Simulation summary

## LaGa₂ (I4₁/amd)
r2SCAN results
reflectance (450 nm): 47 %
reflectance (550 nm): 48 %
reflectance (633 nm): 47 %
reflectance (650 nm): 47 %

## LaCrMoO₆ (P3̄1c)
r2SCAN+U results
formation energy: -2.65 eV/atom

## LaMgCoGa₂ (P4/mmm)
r2SCAN results
electrons per atom (filled shells, Ga 4s): 1.2
band centre from the Fermi level (filled shells, Ga 4s): -6.45 eV
electrons per atom (filled shells, Ga 4p): 2.3
band centre from the Fermi level (filled shells, Ga 4p): -2.67 eV

## ordered NiGe₀.₂₅Si₀.₇₅ (P2₁/m)
r2SCAN results
elastic constant (C46): 1.2 GPa

## Na₃Au(S₂O₃)₂·2H₂O (P2₁/c)
r2SCAN results
mean Bader charge (Na): 0.90 e
mean Bader charge (Au): 0.12 e
mean Bader charge (H): 0.60 e
mean Bader charge (S): 1.45 e
mean Bader charge (O): -1.38 e

## Hf3MnRh2 (P4/mmm)
r2SCAN results
mean Bader basin volume (Hf): 13.6 Å³
mean Bader basin volume (Mn): 17.2 Å³
mean Bader basin volume (Rh): 20.9 Å³

## Ba5Y8Mn4O21 (I4/m)
r2SCAN+U shifted to the HSE06 gap results
onset of direct absorption at 1 per μm: 4.13 eV
theoretical onset above band gap: 0.81 eV
onset of direct absorption at 10 per μm: 5.50 eV
direct absorption at 589 nm: 0.00 per μm
efficiency of an ideal solar cell 0.5 μm thick by direct absorption: 0.4 %

## HfZr₂PdCu₂Al₃ (Amm2)
r2SCAN results
resistivity times mean free path along worst axis: 40.3 ×10⁻¹⁶ Ω m²

## K₂BaNpF₈ (I4̄m2)
r2SCAN+U results
sizes of spin moments (with spin-orbit coupling, Np): 2.54 μB
net spin moment (with spin-orbit coupling): 2.88 μB per formula unit

## ordered Zr₀.₂₅Ti₀.₇₅As (P3m1)
r2SCAN results
states at the Fermi level: 0.44 per eV per atom

## Cr₃SeI₆Br (P3m1)
r2SCAN+U+rVV10 results
volume: 30.6 Å³/atom

## Y₂Rh₃CuGa₄ (P4̄m2)
r2SCAN results
field gradient Vzz (Y): 5.63 ×10²¹ V/m²
field gradient's asymmetry (Y): 0.00
field gradient Vzz (Cu): 2.20 ×10²¹ V/m²
field gradient's asymmetry (Cu): 0.00
quadrupole coupling size (Cu): 11.7 MHz
highest NQR line (Cu): 5.85 MHz

## Ti₂TaZn (P4/mmm)
r2SCAN results
magnetisation: 0.25 T
spin polarisation at Fermi level: 20 %

## CaPdPtGa₂ (P4/nmm)
r2SCAN results
volume: 18.7 Å³/atom

## LaHfZn₂ (P4/mmm)
r2SCAN results
states at the Fermi level per eV per atom of its element (La 5d): 1.24
states at the Fermi level per eV per atom of its element (La 4f): 0.14
states at the Fermi level per eV per atom of its element (Hf 5d): 0.85
states at the Fermi level per eV per atom of its element (Zn 3d): 0.013

## La₂ZnGa₁₀ (I4/mmm)
r2SCAN results
remark: metallic, and in good metals electrons carry most of the heat
bulk over shear modulus: 2.79
longitudinal sound speed: 4.01 km/s
transverse sound speed: 1.97 km/s
mean sound speed: 2.22 km/s
Debye temperature: 244 K
minimum lattice thermal conductivity: 0.60 W/(m K)

## LiCaGaN₂ (P2₁/c)
r2SCAN shifted to the HSE06 gap results
onset of direct absorption at 1 per μm: 3.53 eV
theoretical onset above band gap: 0.04 eV
onset of direct absorption at 10 per μm: 4.25 eV
direct absorption at 589 nm: 0.00 per μm
efficiency of an ideal solar cell 0.5 μm thick by direct absorption: 1.1 %

## K₄SiS₄ (P4₂/nmc)
r2SCAN+rVV10 results
nearest neighbours (Si–S): 2.14 Å
nearest neighbours (K–S): 3.18 Å

## La₂MnIr₃Sb₄ (P4̄m2)
r2SCAN results
states at the Fermi level per eV per atom of its element (La 5d): 0.46
states at the Fermi level per eV per atom of its element (La 4f): 0.098
states at the Fermi level per eV per atom of its element (Mn 3d): 0.48
states at the Fermi level per eV per atom of its element (Ir 5d): 0.40
states at the Fermi level per eV per atom of its element (Sb 5s): 0.035
states at the Fermi level per eV per atom of its element (Sb 5p): 0.22

## FrKN₄ (I4₁/amd)
r2SCAN results
elastic constant (C11): 60.6 GPa
elastic constant (C12): 1.1 GPa
elastic constant (C13): 4.1 GPa
elastic constant (C33): 40.5 GPa
elastic constant (C44): 1.3 GPa
elastic constant (C66): 3.8 GPa

## CrMn₂Ru₃ (C2/c)
r2SCAN results
mean Bader basin volume (Cr): 10.5 Å³
mean Bader basin volume (Mn): 10.8 Å³
mean Bader basin volume (Ru): 16.2 Å³

## NiCu3Zn4 (P4/mmm)
r2SCAN results
reflectance (450 nm): 50 %
reflectance (550 nm): 59 %
reflectance (633 nm): 78 %
reflectance (650 nm): 80 %

## Ti7Zn3 (C2/m)
r2SCAN results
net magnetic moment: 0.00 μB/atom

## Ba₂Pt₂Sn (C2/c)
r2SCAN results
reflectance (450 nm): 40 %
reflectance (550 nm): 52 %
reflectance (633 nm): 52 %
reflectance (650 nm): 52 %